## Ni₄Sb₂Y(1 0 0) surface [#136], 3.7 Å film
HSE06 results
density of states N(E) averaged over approximately E_F ± 0.2 eV: 0.482 states/eV per atom

## VO2 [P-1], (100) surface, 9.2 Å film
r2SCAN results
magnetization M: 0.3 μ_B/atom

## CrGeO₄(1 1 0) surface [#109], 4.4 Å film
LDA results
calculated band gap: 0.0 eV

## Cs2TeCl4Br2 [I4/mmm], (101) surface, 12.2 Å film
HSE06 results
calculated lowest direct bandgap: 3.304 eV